First-principles data

* product complex of the gas-phase protolysis Ir(acac)(CO)2 + PH3 → Ir(PH2)(CO)2 + Hacac, singlet; Hacac: acetylacetone (enol), acac: acetylacetonate: PBE0-D3(BJ)//ωB97X-D3(BJ) (remark: not checked against measurements) enthalpy change from the free reactants at 298 K 10.8 kJ mol⁻¹
* the reactant complex of the gas-phase oxidative addition RhCp + SiHCl3 → RhH(SiCl3)Cp, triplet: PW6B95-D3(BJ)//ωB97X-D3(BJ) (remark: not checked against measurements) enthalpy change from the free reactants at 298 K -70.1 kJ mol⁻¹
* product complex of the gas-phase abstraction Cu(dmap)2 + OH → Cu(CH3N(CH3)CH2C(CH3)O)(dmap) + H2O, singlet; dmap: 1-dimethylamino-2-propoxide: r2SCAN-D4//ωB97X-D3(BJ) (remark: not checked against measurements) enthalpy change from the free reactants at 298 K -242.3 kJ mol⁻¹
* product-side complex on the gas-phase ligand-exchange pathway from HfCl4 + GeH4 to HfHCl3 + GeH3Cl, spin singlet: PBE0-D3(BJ)//ωB97X-D3(BJ) (remark: not checked against measurements) enthalpy change from the free reactants at 298 K 102.4 kJ mol⁻¹
* product-side complex on the gas-phase ligand-exchange pathway from SnH3Cl + AlH3 to SnH4 + AlH2Cl, spin singlet: PW6B95-D3(BJ)//ωB97X-D3(BJ) (remark: not checked against measurements) enthalpy change from the free reactants at 298 K -107.8 kJ mol⁻¹
* an intermediate of the gas-phase ligand exchange Ti(N(CH3)2)2Cl2 + BH3 → TiH(N(CH3)2)2Cl + BH2Cl, singlet, with both the old and the new bonds: ωB97M-V//ωB97X-D3(BJ) (remark: not checked against measurements) enthalpy change from the free reactants at 298 K -57.5 kJ mol⁻¹
* gas-phase adduct of ReCl5 with N2H4 preceding protonolysis to Re(NH2NH)Cl4 and HCl, in the S = 1 spin state: r2SCAN-D4//ωB97X-D3(BJ) (ωB97X-V for some structures) (remark: not checked against measurements; strong spin-orbit coupling is left out) enthalpy change from the free reactants at 298 K -135.5 kJ mol⁻¹
* the reactant complex of the gas-phase protolysis SnCl2 + CH3C(O)OH → Sn(CH3C(O)O)Cl + HCl, singlet: r2SCAN-D4//ωB97X-D3(BJ) (remark: not checked against measurements) enthalpy change from the free reactants at 298 K -94.1 kJ mol⁻¹
* pre-reaction complex of the gas-phase oxidative addition IrCl3 + SiH2Cl2 → IrH(SiHCl2)Cl3, in the S = 1 spin state: ωB97M-V//ωB97X-D3(BJ) (remark: not checked against measurements; strong spin-orbit coupling is left out) enthalpy change from the free reactants at 298 K -67.3 kJ mol⁻¹
* the reactant complex of the gas-phase oxidative addition RuH2(PF3)3 + SiH2Cl2 → RuH3(SiHCl2)(PF3)3, singlet: PW6B95-D3(BJ)//ωB97X-D3(BJ) (remark: not checked against measurements) enthalpy change from the free reactants at 298 K -70.6 kJ mol⁻¹
* reactant complex of the gas-phase protolysis MnCp2 + CH3CH2OH → Mn(CH3CH2O)Cp + CpH, sextet: PW6B95-D3(BJ)//ωB97X-D3(BJ) (remark: not checked against measurements; a ground state's spin is unsure) enthalpy change from the free reactants at 298 K -31.6 kJ mol⁻¹
* gas-phase adduct of TiI4 with CH3SH preceding protonolysis to Ti(CH3S)I3 and HI, spin singlet: PBE0-D3(BJ)//ωB97X-D3(BJ) (remark: not checked against measurements) enthalpy change from the free reactants at 298 K -40.7 kJ mol⁻¹
* prereaction complex for the insertion Al(CH3)2Cl(g) + SiHCl(g) → Al(SiHCl2)(CH3)2(g), spin singlet: r2SCAN-D4//ωB97X-D3(BJ) (remark: not checked against measurements) enthalpy change from the free reactants at 298 K -110.9 kJ mol⁻¹
* encounter complex of WCl5 and CH3C(O)OH in the gas-phase protolysis yielding W(CH3C(O)O)Cl4 and HCl, doublet state: ωB97M-V//ωB97X-D3(BJ) (remark: not checked against measurements; strong spin-orbit coupling is left out) enthalpy change from the free reactants at 298 K -95.7 kJ mol⁻¹
* reactant complex of the gas-phase oxidative addition Ru(dmbd)(CO)2 + H2S → RuH(dmbd)(SH)(CO)2, singlet; dmbd: 2,3-dimethylbutadiene: ωB97M-V//ωB97X-D3(BJ) (remark: not checked against measurements) enthalpy change from the free reactants at 298 K -91.3 kJ mol⁻¹
* reactant complex of the gas-phase protolysis TiCpCl3 + N2H4 → Ti(NH2NH)Cl3 + CpH, spin singlet: PBE0-D3(BJ)//ωB97X-D3(BJ) (remark: not checked against measurements) enthalpy change from the free reactants at 298 K -50.5 kJ mol⁻¹
* the reactant complex of the gas-phase protolysis YCl3 + HN(CH3)2 → Y(N(CH3)2)Cl2 + HCl, singlet: PW6B95-D3(BJ)//ωB97X-D3(BJ) (remark: not checked against measurements) enthalpy change from the free reactants at 298 K -158.0 kJ mol⁻¹
* reactant complex (RC) for the ligand-exchange reaction InCl3 + Ga(CH3)3 → In(CH3)Cl2 + Ga(CH3)2Cl in the gas phase, spin singlet: PW6B95-D3(BJ)//ωB97X-D3(BJ) (remark: not checked against measurements) enthalpy change from the free reactants at 298 K -39.9 kJ mol⁻¹
* gas-phase adduct of W(OH)3Cl3 with H2O preceding protonolysis to W(OH)4Cl2 and HCl, spin singlet: ωB97M-V//ωB97X-D3(BJ) (remark: not checked against measurements) enthalpy change from the free reactants at 298 K -51.4 kJ mol⁻¹
* product-side complex on the gas-phase ligand-exchange pathway from NbHCl4 + AlH3 to NbH2Cl3 + AlH2Cl, spin singlet: PW6B95-D3(BJ)//ωB97X-D3(BJ) (remark: not checked against measurements) enthalpy change from the free reactants at 298 K -164.1 kJ mol⁻¹
* an intermediate of the gas-phase silylation Rh(EtCp)(cod) + SiH4 → Rh(SiH3)(cod) + EtCpH, singlet, whose only reacting bonds are the old Rh-C and the new Rh-Si; EtCpH: 1-ethylcyclopentadiene, cod: 1,5-cyclooctadiene: ωB97M-V//ωB97X-D3(BJ) (remark: not checked against measurements) enthalpy change from the free reactants at 298 K 12.6 kJ mol⁻¹
* the product complex of the gas-phase protolysis Ni(EtCp)2 + HCl → Ni(EtCp)Cl + EtCpH, triplet; EtCpH: 1-ethylcyclopentadiene: PBE0-D3(BJ)//ωB97X-D3(BJ) (remark: not checked against measurements) enthalpy change from the free reactants at 298 K -38.3 kJ mol⁻¹
* product complex of the gas-phase ligand exchange Mo(CH2CHCH2)Cp(CO)2 + SiCl4 → MoCpCl(CO)2 + SiCl3CH2CHCH2, spin singlet: PBE0-D3(BJ)//ωB97X-D3(BJ) (remark: not checked against measurements) enthalpy change from the free reactants at 298 K -1.3 kJ mol⁻¹
* reactant complex (RC) for the ligand-exchange reaction WH3Cl2 + AlH3 → WH4Cl + AlH2Cl in the gas phase, doublet state: PW6B95-D3(BJ)//ωB97X-D3(BJ) (remark: not checked against measurements; strong spin-orbit coupling is left out) enthalpy change from the free reactants at 298 K -147.5 kJ mol⁻¹
* reactant complex of the gas-phase protolysis SiCl(CH3)2(N(CH3)2) + HCl → SiCl2(CH3)(N(CH3)2) + CH4, spin singlet: ωB97M-V//ωB97X-D3(BJ) (remark: not checked against measurements) enthalpy change from the free reactants at 298 K -35.0 kJ mol⁻¹
* the reactant complex of the gas-phase oxidative addition RhH(PF3)3 + N2H4 → RhH(NH2)2(PF3)3, singlet: PW6B95-D3(BJ)//ωB97X-D3(BJ) (remark: not checked against measurements) enthalpy change from the free reactants at 298 K -64.2 kJ mol⁻¹
* reactant complex of the gas-phase abstraction Ir(cod)Cp + H → Ir(cyclo[CH2CH2CHCHCH2CHCHCH])Cp + H2, doublet; cod: 1,5-cyclooctadiene: r2SCAN-D4//ωB97X-D3(BJ) (remark: not checked against measurements) enthalpy change from the free reactants at 298 K -63.9 kJ mol⁻¹
* product-side complex on the gas-phase ligand-exchange pathway from InH2(CH3) + BH3 to InH3 + BH2CH3, spin singlet: PBE0-D3(BJ)//ωB97X-D3(BJ) (remark: not checked against measurements) enthalpy change from the free reactants at 298 K -154.5 kJ mol⁻¹
* reactant complex of the gas-phase reaction Ru(cyclo[CHCHCHCHN])(EtCp) + Si(NH2)4 → Ru(cyclo[CHCHCHCHN])(NH2) + Si(NH2)3(cyclo[C(CH2CH3)CHCHCHCH]), singlet; second reactant: a molecular model of an amino group; surface modeled: silicon nitride: r2SCAN-D4//ωB97X-D3(BJ) (remark: not checked against measurements) enthalpy change from the free reactants at 298 K -25.4 kJ mol⁻¹
* reactant complex of the gas-phase abstraction Cu(hfac)(cod) + OH → Cu(cyclo[CH2CH2CHCHCH2CHCHCH])(hfac) + H2O, doublet; cod: 1,5-cyclooctadiene, hfac: hexafluoroacetylacetonate: PBE0-D3(BJ)//ωB97X-D3(BJ) (remark: not checked against measurements) enthalpy change from the free reactants at 298 K -133.9 kJ mol⁻¹
* reactant complex (RC) for the ligand-exchange reaction TaH3Br2 + AlH3 → TaH4Br + AlH2Br in the gas phase, spin singlet: r2SCAN-D4//ωB97X-D3(BJ) (remark: not checked against measurements) enthalpy change from the free reactants at 298 K -165.3 kJ mol⁻¹
* exit-channel complex of the protolysis Pt(CH2CHCH2)2(g) + HBr(g) → Pt(CH2CHCH2)Br(g) + CH3CHCH2(g), spin singlet: PW6B95-D3(BJ)//ωB97X-D3(BJ) (remark: not checked against measurements) enthalpy change from the free reactants at 298 K -129.8 kJ mol⁻¹